DFT results

Calculations on NbHgI4 in C2/m with HISS yield a calculated energy band gap of 0.0 eV.